Computed values

Calculations on Pb(OH)Cl [C2/m] with the Bethe-Salpeter equation (on r²SCAN's bands) yield a binding energy of the lowest singlet exciton by the Bethe-Salpeter equation of 0.370 eV.

Calculations on Na2TlTaSe4 [I-42m] with the Bethe-Salpeter equation (on r²SCAN's bands) yield a binding energy of the lowest singlet exciton by the Bethe-Salpeter equation of 0.232 eV, a height of the first bright exciton above the lowest singlet of 0.000 meV, a total oscillator strength of the first bright exciton of 0.56 per nm³ and a best-polarised oscillator strength of the first bright exciton of 1.7 per nm³.

With the Bethe-Salpeter equation (on r²SCAN's bands), we obtain for NbSnCl7 [Cm] (gap: HSE06) a binding energy of the lowest singlet exciton by the Bethe-Salpeter equation of 0.930 eV, a height of the first bright exciton above the lowest singlet of 0.000 meV, a separation of the lowest singlet from the first that isn't dark of 0.000 meV, a total oscillator strength of the first bright exciton of 1.71 per nm³, a best-polarised oscillator strength of the first bright exciton of 5.1 per nm³ and a height of the lowest singlet exciton above the lowest triplet of 104.0 meV.

Calculations on Cs4OCl2 [C2/m] with the Bethe-Salpeter equation (on r²SCAN's bands) yield a binding energy of the lowest singlet exciton by the Bethe-Salpeter equation of 0.751 eV and a height of the lowest singlet exciton above the lowest triplet of 21.5 meV.

With the Bethe-Salpeter equation (on r²SCAN's bands), we obtain for AlHgCuBr6 [C2] a binding energy of the lowest singlet exciton by the Bethe-Salpeter equation of 0.668 eV, a height of the first bright exciton above the lowest singlet of 168 meV, a total oscillator strength of the first bright exciton of 0.10 per nm³ and a height of the lowest singlet exciton above the lowest triplet of 52.8 meV.

With the Bethe-Salpeter equation (on r²SCAN's bands), we obtain for Si4O7S [R3m] a binding energy of the lowest singlet exciton by the Bethe-Salpeter equation of 2.331 eV, a separation of the lowest singlet from the first that isn't dark of 0.000 meV and a height of the lowest singlet exciton above the lowest triplet of 398.2 meV.

Calculations on Rb2AuNbS4 [P21/m] with the Bethe-Salpeter equation (on r²SCAN's bands) yield a binding energy of the lowest singlet exciton by the Bethe-Salpeter equation of 0.663 eV, a height of the first bright exciton above the lowest singlet of 155 meV, a total oscillator strength of the first bright exciton of 0.61 per nm³, a best-polarised oscillator strength of the first bright exciton of 1.8 per nm³ and a height of the lowest singlet exciton above the lowest triplet of 156.4 meV.

Calculations on Al2GaLi3O6 [C2/m] (gap: G0W0) with the Bethe-Salpeter equation (on r²SCAN's bands) yield a binding energy of the lowest singlet exciton by the Bethe-Salpeter equation of 0.712 eV, a height of the first bright exciton above the lowest singlet of 0.000 meV, a separation of the lowest singlet from the first that isn't dark of 0.000 meV, a total oscillator strength of the first bright exciton of 1.46 per nm³, a best-polarised oscillator strength of the first bright exciton of 4.4 per nm³ and a height of the lowest singlet exciton above the lowest triplet of 364.3 meV.

Calculations on Al4As2O9 [Pbam] (gap: G0W0) with the Bethe-Salpeter equation (on r²SCAN's bands) yield a binding energy of the lowest singlet exciton by the Bethe-Salpeter equation of 0.808 eV, a height of the first bright exciton above the lowest singlet of 211 meV, a separation of the lowest singlet from the first that isn't dark of 211 meV, a total oscillator strength of the first bright exciton of 1.72 per nm³, a best-polarised oscillator strength of the first bright exciton of 5.2 per nm³ and a height of the lowest singlet exciton above the lowest triplet of 963.3 meV.

Calculations on LiScIn2Cl6 [Fm-3m] with the Bethe-Salpeter equation (on r²SCAN's bands) yield a binding energy of the lowest singlet exciton by the Bethe-Salpeter equation of 0.684 eV, a height of the first bright exciton above the lowest singlet of 169 meV, a total oscillator strength of the first bright exciton of 0.18 per nm³ and a best-polarised oscillator strength of the first bright exciton of 0.2 per nm³.

With the Bethe-Salpeter equation (on r²SCAN's bands), we obtain for TiLiNaSe3 [Cm] a binding energy of the lowest singlet exciton by the Bethe-Salpeter equation of 0.433 eV, a height of the first bright exciton above the lowest singlet of 0.000 meV, a separation of the lowest singlet from the first that isn't dark of 0.000 meV and a height of the lowest singlet exciton above the lowest triplet of 57.5 meV.

Calculations on Cs2MgTe2O6 [R-3m] with the Bethe-Salpeter equation (on r²SCAN's bands) yield a binding energy of the lowest singlet exciton by the Bethe-Salpeter equation of 1.377 eV, a height of the first bright exciton above the lowest singlet of 0.000 meV, a total oscillator strength of the first bright exciton of 2.04 per nm³ and a height of the lowest singlet exciton above the lowest triplet of 706.9 meV.

With the Bethe-Salpeter equation (on r²SCAN's bands), we obtain for Rb2HfS3 [Cmcm] (gap: G0W0) a binding energy of the lowest singlet exciton by the Bethe-Salpeter equation of 0.681 eV, a separation of the first bright exciton from the lowest singlet of 0.000 meV, a separation of the lowest singlet from the first that isn't dark of 0.000 meV, a total oscillator strength of the first bright exciton of 0.77 per nm³, a best-polarised oscillator strength of the first bright exciton of 2.3 per nm³ and a height of the lowest singlet exciton above the lowest triplet of 83.0 meV.

Calculations on magnesium fluorotitanate (MgTiF6) [Fm-3m] (gap: HSE06) with the Bethe-Salpeter equation (on r²SCAN's bands) yield a binding energy of the lowest singlet exciton by the Bethe-Salpeter equation of 3.699 eV, a height of the first bright exciton above the lowest singlet of 1214 meV, a total oscillator strength of the first bright exciton of 4.15 per nm³, a best-polarised oscillator strength of the first bright exciton of 4.1 per nm³ and a height of the lowest singlet exciton above the lowest triplet of 271.4 meV.

Calculations on trisodium vanadate (Na3VO4) [Pmn2_1] (gap: G0W0) with the Bethe-Salpeter equation (on r²SCAN's bands) yield a binding energy of the lowest singlet exciton by the Bethe-Salpeter equation of 3.389 eV, a height of the first bright exciton above the lowest singlet of 367 meV, a separation of the lowest singlet from the first that isn't dark of 367 meV, a total oscillator strength of the first bright exciton of 0.22 per nm³, a best-polarised oscillator strength of the first bright exciton of 0.7 per nm³ and a height of the lowest singlet exciton above the lowest triplet of 342.2 meV.

With the Bethe-Salpeter equation (on r²SCAN's bands), we obtain for magnesium metaborate (MgB2O4) [I-4] (gap: G0W0) a binding energy of the lowest singlet exciton by the Bethe-Salpeter equation of 0.720 eV, a height of the first bright exciton above the lowest singlet of 0.000 meV, a separation of the lowest singlet from the first that isn't dark of 0.000 meV, a total oscillator strength of the first bright exciton of 3.07 per nm³, a best-polarised oscillator strength of the first bright exciton of 9.2 per nm³ and a height of the lowest singlet exciton above the lowest triplet of 116.3 meV.

With the Bethe-Salpeter equation (on r²SCAN's bands), we obtain for potassium hexafluoronickelate (K2NiF6) [Fm-3m] a binding energy of the lowest singlet exciton by the Bethe-Salpeter equation of 4.497 eV, a height of the first bright exciton above the lowest singlet of 2694 meV, a total oscillator strength of the first bright exciton of 0.95 per nm³ and a height of the lowest singlet exciton above the lowest triplet of 639.3 meV.

With the Bethe-Salpeter equation (on r²SCAN's bands), we obtain for InTlCs2Cl6 [P2_1/c] (gap: HSE06) a binding energy of the lowest singlet exciton by the Bethe-Salpeter equation of 0.732 eV.

With the Bethe-Salpeter equation (on r²SCAN's bands), we obtain for ThNF [P4/nmm] a binding energy of the lowest singlet exciton by the Bethe-Salpeter equation of 0.516 eV, a height of the first bright exciton above the lowest singlet of 177 meV, a total oscillator strength of the first bright exciton of 1.03 per nm³ and a height of the lowest singlet exciton above the lowest triplet of 76.9 meV.

Calculations on PbCs2Se2 [Ibam] with the Bethe-Salpeter equation (on r²SCAN's bands) yield a binding energy of the lowest singlet exciton by the Bethe-Salpeter equation of 0.459 eV and a height of the lowest singlet exciton above the lowest triplet of 323.0 meV.

With the Bethe-Salpeter equation (on r²SCAN's bands), we obtain for cotunnite (lead dichloride) [Pnma] a binding energy of the lowest singlet exciton by the Bethe-Salpeter equation of 0.432 eV, a height of the first bright exciton above the lowest singlet of 0.000 meV, a total oscillator strength of the first bright exciton of 0.27 per nm³ and a height of the lowest singlet exciton above the lowest triplet of 302.6 meV.

Calculations on xenotime-type lutetium orthoarsenate with the Bethe-Salpeter equation (on r²SCAN's bands) yield a binding energy of the lowest singlet exciton by the Bethe-Salpeter equation of 0.717 eV, a height of the first bright exciton above the lowest singlet of 327 meV, a total oscillator strength of the first bright exciton of 1.10 per nm³ and a height of the lowest singlet exciton above the lowest triplet of 366.9 meV.

Calculations on KCsO [F-43m] with the Bethe-Salpeter equation (on r²SCAN's bands) yield a binding energy of the lowest singlet exciton by the Bethe-Salpeter equation of 0.758 eV, a height of the first bright exciton above the lowest singlet of 369 meV, a separation of the lowest singlet from the first that isn't dark of 339 meV, a total oscillator strength of the first bright exciton of 1.56 per nm³, a best-polarised oscillator strength of the first bright exciton of 1.6 per nm³ and a height of the lowest singlet exciton above the lowest triplet of 6.1 meV.

Calculations on P4O6S4 [R3c] (gap: G0W0) with the Bethe-Salpeter equation (on r²SCAN's bands) yield a binding energy of the lowest singlet exciton by the Bethe-Salpeter equation of 1.725 eV, a separation of the lowest singlet from the first that isn't dark of 8 meV and a height of the lowest singlet exciton above the lowest triplet of 589.0 meV.